We ran r2SCAN with semicore states on a Ga atom (bonded to 4 O at 1.86 to 1.90 Å) in non-crystalline Ga-Zn oxide of metal composition Ga:Zn = 1:1 (defect-free, quenched sample 8) (remark: such values missed their lab check; a learned potential made the glass) and found that its ⁷¹Ga QCC (C_Q) is 14.9 MHz.
When a Ga atom (bonded to 4 O; 2.34 Å from the defect) at interstitial H (charge +1; as a hydroxyl; nearest metals Ga at 2.3 Å, In at 2.6 Å, In at 2.7 Å, In at 2.9 Å and In at 2.9 Å) in amorphous In-Ga-Zn oxide (In:Ga:Zn = 2:3:1) is calculated with LAK on r2SCAN geometries (remark: such values missed their lab check; a learned potential made the glass), the ⁷¹Ga QCC (C_Q) is 18.9 MHz.
We ran r2SCAN on a Ga atom (with a share of the trapped electrons; neighbours O at 1.90, 1.95 and 1.96 Å; nearest metal Ga at 2.57 Å; 1.74 Å from the defect) at an O vacancy holding one H (charge -1; as H on metal; the missing O was bonded to 3 Ga; nearest metals Ga at 1.6 Å, Ga at 1.7 Å, Ga at 2.2 Å, Ga at 3.2 Å and Ga at 3.3 Å) in amorphous Ga-Zn oxide (Ga:Zn = 5:1) (remark: such values missed their lab check; a learned potential made the glass; metals trap two of the electrons) and found that its ⁷¹Ga QCC (C_Q) is -20.5 MHz and its ηQ is 0.33.
We ran LAK on r2SCAN geometries on a Ga atom (bonded to 4 O; 3.08 Å from the defect) at an O vacancy holding two H (charge 0; as two H on metals; the missing O was bonded to 2 Ga and 2 Zn; nearest metals Zn at 1.7 Å, Ga at 2.0 Å, Ga at 2.2 Å, Zn at 2.4 Å and Zn at 3.5 Å) in non-crystalline Ga-Zn oxide of metal composition Ga:Zn = 2:1 (remark: such values missed their lab check; a learned potential made the glass) and found that its ⁷¹Ga QCC (C_Q) is -9.4 MHz.
We ran r2SCAN on a Ga atom (bonded to 5 O; 3.13 Å from the defect) at an O vacancy (charge +2; the missing O was bonded to 3 Ga; nearest metals Ga at 1.9 Å, Ga at 1.9 Å, Ga at 2.0 Å, Ga at 3.1 Å and Ga at 3.2 Å) in amorphous-phase Ga2O3 (remark: such values missed their lab check; a learned potential made the glass; the sign means little, as η is near 1) and found that its ⁷¹Ga QCC (C_Q) is -8.2 MHz and its ηQ is 0.97.
When a Ga atom (bonded to 4 O; 2.42 Å from the defect) at interstitial H (charge +1; as a hydroxyl; nearest metals Ga at 2.4 Å, Ga at 2.4 Å, Ga at 2.8 Å, Zn at 3.0 Å and Ga at 3.1 Å) in amorphous phase of In-Ga-Zn-O with 1:4:1 cation stoichiometry is calculated with r2SCAN (remark: such values missed their lab check; a learned potential made the glass; the sign means little, as η is near 1), the ⁷¹Ga QCC (C_Q) is 16.4 MHz and the ηQ is 0.91.
When a Ga atom (bonded to 4 O; 3.17 Å from the defect) at an O vacancy holding one H (charge -1; as H on metal; the missing O was bonded to 2 Ga and 1 Zn; nearest metals Ga at 1.4 Å, Ga at 2.1 Å, Zn at 2.6 Å, Ga at 2.9 Å and Ga at 3.1 Å) in amorphous phase of In-Ga-Zn-O with 1:2:1 cation stoichiometry is calculated with LAK on r2SCAN geometries (remark: such values missed their lab check; a learned potential made the glass; it may ionize in a larger cell; metals trap two of the electrons, and in HSE06 such forms are almost never as stable as charge +1), the ⁷¹Ga QCC (C_Q) is 22.1 MHz.
We ran r2SCAN with semicore states on a Ga atom (bonded to 4 O at 1.80 to 1.89 Å) (the higher in coupling of 2 such) in amorphous Ga-Zn oxide (Ga:Zn = 1:5) (defect-free, quenched sample 3) (remark: such values missed their lab check; a learned potential made the glass) and found that its ⁷¹Ga QCC (C_Q) is 11.9 MHz.
When a Ga atom (bonded to 4 O; 2.38 Å from the defect) at interstitial H (charge -1; as a hydroxyl; nearest metals Ga at 2.4 Å, Ga at 2.5 Å, Ga at 2.8 Å, In at 2.9 Å and In at 3.2 Å) in non-crystalline In-Ga oxide of metal composition In:Ga = 1:2 is calculated with LAK on r2SCAN geometries (remark: such values missed their lab check; a learned potential made the glass; metals trap two of the electrons, and in HSE06 such forms are almost never as stable as charge +1; includes a lasting rearrangement of the glass), the ⁷¹Ga QCC (C_Q) is 14.0 MHz.
When a Ga atom (bonded to 5 O; 2.38 Å from the defect) at interstitial H (charge -1; as a hydroxyl; nearest metals Zn at 2.4 Å, Ga at 2.4 Å, Ga at 2.5 Å, Ga at 2.7 Å and In at 2.9 Å) in amorphous phase of In-Ga-Zn-O with 3:2:1 cation stoichiometry is calculated with LAK on r2SCAN geometries (remark: such values missed their lab check; a learned potential made the glass; metals trap two of the electrons, and in HSE06 such forms are almost never as stable as charge +1; includes a lasting rearrangement of the glass; the sign means little, as η is near 1), the ⁷¹Ga QCC (C_Q) is -21.2 MHz.
When a Ga atom (bonded to 4 O at 1.84 to 1.88 Å) in amorphous phase of In-Ga-Zn-O with 1:3:2 cation stoichiometry (defect-free, quenched sample 6) is calculated with LAK on r2SCAN geometries (remark: such values missed their lab check; a learned potential made the glass), the ⁷¹Ga QCC (C_Q) is -10.7 MHz.
We ran r2SCAN with semicore states on a Ga atom (bonded to 5 O at 1.88 to 2.01 Å) in non-crystalline In-Ga oxide of metal composition In:Ga = 1:5 (defect-free, quenched sample 5) (remark: such values missed their lab check; a learned potential made the glass) and found that its ⁷¹Ga QCC (C_Q) is 13.9 MHz.
When a Ga atom (bonded to 4 O; 3.09 Å from the defect) at an O vacancy holding one H (charge -1; as H on metal; the missing O was bonded to 2 In and 1 Zn; nearest metals In at 1.8 Å, In at 1.9 Å, Zn at 2.2 Å, Ga at 3.3 Å and Zn at 3.5 Å) in a-InGaZnO4 (cooling rate 3 K/ps) is calculated with LAK on r2SCAN geometries (remark: such values missed their lab check; a learned potential made the glass; it may ionize in a larger cell; metals trap two of the electrons, and in HSE06 such forms are almost never as stable as charge +1), the ⁷¹Ga QCC (C_Q) is 15.9 MHz.
When a Ga atom (bonded to 5 O; 3.60 Å from the defect) at interstitial H (charge -1; as H on metal; nearest metals Zn at 1.6 Å, Zn at 1.7 Å, Zn at 2.3 Å, Zn at 2.5 Å and Ga at 2.9 Å) in non-crystalline Ga-Zn oxide of metal composition Ga:Zn = 1:2 is calculated with r2SCAN (remark: such values missed their lab check; a learned potential made the glass; usually not the lowest form at this charge; the sign means little, as η is near 1), the ⁷¹Ga QCC (C_Q) is -25.6 MHz and the ηQ is 0.95.
We ran HSE06 on r2SCAN geometries on a Ga atom (neighbours O at 1.82, 1.91, 1.94 and 2.03 Å; H at 1.62 Å; nearest metal Ga at 2.99 Å; 1.62 Å from the defect) at interstitial H (charge -1; as H on metal; nearest metals Ga at 1.6 Å, In at 2.0 Å, Ga at 2.7 Å, In at 2.7 Å and Ga at 3.3 Å) in amorphous In-Ga oxide (In:Ga = 1:1) (remark: such values missed their lab check; a learned potential made the glass; usually not the lowest form at this charge) and found that its ⁷¹Ga QCC (C_Q) is -10.5 MHz and its ηQ is 0.35.
We ran LAK on r2SCAN geometries on a Ga atom (bonded to 4 O at 1.83 to 1.87 Å) in amorphous In-Ga-Zn oxide (In:Ga:Zn = 5:1:6) (defect-free, quenched sample 5) (remark: such values missed their lab check; a learned potential made the glass) and found that its ⁷¹Ga QCC (C_Q) is 6.0 MHz.
When a Ga atom (bonded to 4 O; 3.68 Å from the defect) at an O vacancy holding one H (charge -1; as H on metal; the missing O was bonded to 3 In and 1 Ga; nearest metals In at 2.1 Å, In at 2.2 Å, Ga at 2.5 Å, In at 2.7 Å and In at 3.6 Å) in non-crystalline In-Ga oxide of metal composition In:Ga = 3:1 is calculated with HSE06 on r2SCAN geometries (remark: such values missed their lab check; a learned potential made the glass; it may ionize in a larger cell; metals trap two of the electrons, and in HSE06 such forms are almost never as stable as charge +1), the ⁷¹Ga QCC (C_Q) is 18.3 MHz.
We ran r2SCAN on a Ga atom (bonded to 5 O; 1.85 Å from the defect) at an O vacancy (charge 0; the missing O was bonded to 2 In and 2 Ga; nearest metals In at 1.8 Å, Ga at 1.8 Å, In at 2.1 Å, Ga at 2.3 Å and Ga at 3.7 Å) in non-crystalline In-Ga oxide of metal composition In:Ga = 2:1 (remark: such values missed their lab check; a learned potential made the glass) and found that its ⁷¹Ga QCC (C_Q) is 13.2 MHz and its ηQ is 0.84.
When a Ga atom (bonded to 4 O at 1.79 to 1.94 Å) in amorphous phase of In-Ga-Zn-O with 1:1:4 cation stoichiometry (defect-free, quenched sample 6) is calculated with LAK on r2SCAN geometries (remark: such values missed their lab check; a learned potential made the glass), the ⁷¹Ga QCC (C_Q) is -29.0 MHz.
When a Ga atom (bonded to 4 O; 3.81 Å from the defect) at an O vacancy with one H 2.1 Å away (charge -1; as H on metal; the missing O was bonded to 3 In and 1 Zn; the metals nearest to the vacant site are Zn at 1.7 Å, In at 1.7 Å, In at 2.1 Å, In at 2.6 Å and Zn at 3.6 Å) in amorphous phase of In-Ga-Zn-O with 2:1:2 cation stoichiometry is calculated with r2SCAN (remark: such values missed their lab check; a learned potential made the glass; it may ionize in a larger cell; metals trap two of the electrons, and in HSE06 such forms are almost never as stable as charge +1), the ⁷¹Ga QCC (C_Q) is -15.9 MHz and the ηQ is 0.85.
When a Ga atom (bonded to 4 O; 1.80 Å from the defect) at an O vacancy (charge +2; the missing O was bonded to 2 Ga and 1 Zn; nearest metals Ga at 1.8 Å, Zn at 1.9 Å, Ga at 2.7 Å, Ga at 2.7 Å and Ga at 3.4 Å) in amorphous phase of In-Ga-Zn-O with 2:1:1 cation stoichiometry is calculated with HSE06 on r2SCAN geometries (remark: such values missed their lab check; a learned potential made the glass), the ⁷¹Ga QCC (C_Q) is 25.0 MHz.